| formula | symmetry | system | method | result |
|---|---|---|---|---|
| TiOsGa2 | F-43m | - | PBEsol+DMFT | theoretical VBM–CBM gap 0.00 eV |
| AlB4N3P2 | R3m | - | DFT-PBEsol | formation enthalpy -0.59 eV per atom |
| ScSbV2O8 | P2 | - | hybrid DFT (HSE06) | formation enthalpy -2.41 eV per atom |
| Ir2PtNi | I-4m2 | -0.75% biaxial strain in the (001) plane | DFT-PBEsol | electronic density of states near the Fermi level (within about 0.2 eV) 1.132 states/eV per atom; average Fermi velocity 3.505 10⁵ m/s; total energy per atom referenced to zero strain 2.382 meV atom⁻¹; ⟨σ_∥⟩ (tension positive) -3.975 GPa |
| Co3Cu | P4/mmm | - | EAM (force field) | elastic stiffness constant C44 95.53 GPa; Poisson's ratio from the Hill-averaged bulk and shear moduli 0.329; longitudinal wave speed c_L in a polycrystal 5.215 km s⁻¹; transverse wave speed c_T in a polycrystalline solid 2.633 km s⁻¹; θ_D from elastic constants 391.5 K |
| InAl4P3As2 | R3m | - | DFT-PBEsol | theoretical VBM–CBM gap 1.09 eV |
| CeTeH | P63/mmc | - | DFT (LDA) | magnetization M 0.33 μB/atom |
| NiPtGe | F-43m | - | PET-OMat-S (machine-learned potential) | formation enthalpy -0.29 eV per atom |
| LiCdAlTe3 | Cm | - | GAM | minimum optical phonon frequency ω_min at the Γ point (imaginary modes negative) 41.72 1/cm |
| MgZn2STeSe | C2 | - | DFT-PBEsol | direction-averaged optical dielectric constant 6.667; orientationally averaged refractive index in the long-wavelength limit 2.582 |
| TaNb2Co6Cu3 | Immm | - | hybrid DFT (HSE06) | atomic volume 12.1 Å³/atom |
| Co3CuN | Pm-3m | - | HSE12 | electronic density of states near the Fermi level (within about 0.2 eV) 0.135 states/eV per atom; spin polarization near E_F -27.27 %; G_VRH 97.31 GPa; Hill Young's modulus E_H 250.0 GPa; elastic stiffness constant C11 347.4 GPa; elastic stiffness constant C12 116.8 GPa |